First-principles data

formula & space group & system & method & remark & result \\
\hline
Sc2NO & C2/m & - & r2SCAN & - & electronic DOS in a window of about ±0.4 eV centered on the Fermi energy 0.274 states/eV per atom \\
CoIrTiGe & I$\bar{4}$m2, no. 119 & - & r2SCAN+rVV10 & - & volume per atom 13.2 A^3/atom \\
CsMg4PAs2 & P4/mmm & - & HISS & without LO-TO splitting & highest optical phonon frequency at Γ 330 1/cm \\
FeGaSn & F-43m & - & PET-OMat-S (machine-learned potential) & not the ground state & lowest zone-center optical phonon frequency (negative if imaginary) 142.5 1/cm \\
Cr2Mn3Al & P4/mmm & - & HSE06 & - & volume per atom 11.1 A^3/atom \\
VW2MoSi8 & Pmmm & - & PBEsol & - & volume per atom 13.1 A^3/atom \\
PdLaGe$_{2}$Si & I4mm, no. 107 & (100) plane strained biaxially by +2% & PBEsol & - & lowest zone-center optical phonon frequency (negative if imaginary) 88.76 1/cm \\
IrLiTe$_{2}$ & P$\bar{3}$m1, no. 164 & strained +6.75% in shear between [11$\bar{2}$0] and [1$\bar{1}$00] & BLYP & - & lowest zone-center optical phonon frequency (negative if imaginary) 120.3 1/cm \\
Ag$_{2}$YLa & Fm$\bar{3}$m, no. 225 & - & r2SCAN & - & electronic DOS in a window of about ±0.2 eV centered on the Fermi energy 0.691 states/eV per atom; avg. Fermi velocity v$_{F}$ 4.043 10⁵ m/s; directionally averaged bare plasma frequency 4.639 eV; orientationally averaged ρλ figure of merit 13.32 10⁻¹⁶ Ω m² \\
F & Cmce & at 3 GPa & r2SCAN+D3(BJ) & - & lowest zone-center optical phonon frequency (negative if imaginary) 41.67 1/cm \\
Ga$_{2}$InBSb$_{4}$ & R3m, no. 160 & - & r2SCAN & - & ρ 5.646 g/cc; mean nearest-neighbour distance 2.545 Å; unit-cell edge length a 4.258 Å; lattice parameter c 42.26 Å; avg. 1NN shell distance (Sb site) 2.623 Å \\
SnNiPtSc & F$\bar{4}$3m, no. 216 & - & PET-OMat-S (machine-learned potential) & - & formation enthalpy -0.72 eV/atom \\
SnPb$_{5}$Se$_{3}$Te$_{3}$ & P3m1, no. 156 & - & PBEsol & - & volume per atom 30.5 A^3/atom \\
Sr$_{6}$Te$_{3}$S$_{2}$Se & C2, no. 5 & - & r2SCAN & - & static ε$_{r}$ 12.4 \\
ZnCoSr$_{2}$O$_{2}$Se$_{2}$ & P3m1, no. 156 & ε_[11$\bar{2}$0] = -1.5%, uniaxial & r2SCAN & not the ground state & lowest zone-center optical phonon frequency (negative if imaginary) 57.09 1/cm \\
AgCu & Pmmn, no. 59 & - & HSE06 & - & electronic DOS in a window of about ±0.2 eV centered on the Fermi energy 0.224 states/eV per atom; avg. Fermi velocity v$_{F}$ 12.35 10⁵ m/s; Voigt–Reuss–Hill shear modulus 27.28 GPa; VRH-averaged elastic modulus E 75.13 GPa; Poisson's ratio (Voigt–Reuss–Hill average) 0.377; polycrystalline longitudinal elastic wave velocity v$_{l}$ 3.828 km s⁻¹ \\
Sr$_{4}$BaN$_{2}$S$_{2}$ & C2/m, no. 12 & - & HSE06 & - & B$_{0}$ 50 GPa \\
hcp Ag & - & - & SCC-DFTB (tight binding) & - & electronic DOS in a window of about ±0.2 eV centered on the Fermi energy 0.344 states/eV per atom; avg. Fermi velocity v$_{F}$ 11.48 10⁵ m/s \\
CuF3 & C2/m & -0.8% biaxial strain in the (001) plane & PET-OMat-S+D3(BJ) (machine-learned potential) & - & energy relative to the unstrained structure 0.653 meV per atom; mean in-plane normal stress in the tension-positive convention -1.038 GPa \\
2H-Si$_{0.5}$Ge$_{0.5}$ & - & strained +1.2% in shear between [11$\bar{2}$0] and [0001] & PET-OMat-S (machine-learned potential) & - & lowest zone-center optical phonon frequency (negative if imaginary) 72.87 1/cm \\
Hg2Te2Se3S & Cm & - & HSE06+D3 & - & ρ 7.035 g/cc; mean nearest-neighbour distance 2.537 Å; unit-cell edge length a 14.35 Å; b lattice parameter 3.922 Å; lattice parameter c 7.974 Å; ∠(a, c) of the conventional cell 103.3 deg \\
HfMo5 & P4/mmm & - & r2SCAN-L & - & electronic DOS in a window of about ±0.2 eV centered on the Fermi energy 0.533 states/eV per atom \\
Ti3Pt3Ge2Sn & I-4m2 & - & PBEsol & - & calculated E$_{g}$ (direct) 1.017 eV \\
BiRuV & F$\bar{4}$3m, no. 216 & - & r2SCAN & - & ρ 10.38 g/cc; mean nearest-neighbour distance 2.657 Å; unit-cell edge length a 6.136 Å; ⟨d⟩ from the Bi site to its 4 NNs 2.657 Å \\
Ga$_{2}$NP & P3m1, no. 156 & - & OFR2 & doubtful: the average over energy may be far from the value at the Fermi level itself, and can even change the other way & electronic DOS in a window of about ±0.2 eV centered on the Fermi energy 0.081 states/eV per atom \\
SnAg$_{3}$KSe$_{4}$ & P$\bar{4}$3m, no. 215 & - & GAM & - & electron effective mass m* 0.22 m0 \\
Ti$_{2}$ZrO$_{6}$ & Cm, no. 8 & - & r2SCAN+D3(BJ)-ATM & - & mean electronic dielectric constant ε$_{∞}$ 5.390; polarization-averaged long-wavelength refractive index 2.322 \\
Ca$_{2}$P$_{2}$O$_{7}$ & C2/m, no. 12 & - & HSE06 & - & calculated E$_{g}$ (direct) 7.398 eV \\
Al$_{3}$NAs$_{2}$ & Imm2, no. 44 & - & r2SCAN & - & ρ 3.810 g/cc; mean nearest-neighbour distance 2.098 Å; unit-cell edge length a 3.694 Å; b lattice parameter 11.22 Å; lattice parameter c 5.148 Å; avg. 1NN shell distance (Al site) 1.989 Å \\
Pd$_{2}$Pt & Cmcm, no. 63 & - & r2SCAN & - & volume per atom 15.0 A^3/atom \\
In$_{2}$CuCa & Cmcm, no. 63 & under 2 GPa & r2SCAN & - & distance from indium to the furthest atom in its first coordination sphere 3.457 Å; relative volume change -3.200 % \\
TaTi$_{2}$ZrGe$_{2}$ & P4mm, no. 99 & - & r2SCAN & - & electronic DOS in a window of about ±0.2 eV centered on the Fermi energy 0.677 states/eV per atom; directionally averaged bare plasma frequency 3.726 eV; ab-plane unscreened plasma frequency 4.168 eV; free-carrier plasma energy in the c direction 2.630 eV; orientationally averaged ρλ figure of merit 13.42 10⁻¹⁶ Ω m²; (ρλ)_ab 10.95 10⁻¹⁶ Ω m² \\